Computed values

compound  space group  functional  remark  result
VAu3Te4  No. 215  LDA  -  mh* (harmonic average over directions) 0.256 m0
CdKP  No. 194  vdW-DF3-opt1  doubtful: the gap is so narrow that the bands may be inverted  mh* (harmonic average over directions) 0.068 m0
KLi2Sb  Pmmn  PBEsol  -  mh* (harmonic average over directions) 0.342 m0; VRH shear modulus G 11.71 GPa; aggregate Young's modulus Y (VRH) 28.74 GPa; ν (Hill average) 0.227; isotropic aggregate VP 3.502 km/s
AgBiW2O8 (silver bismuth tungstate)  No. 82  PBEsol  doubtful: two programs disagree under PBEsol  mh* (harmonic average over directions) 8.462 m0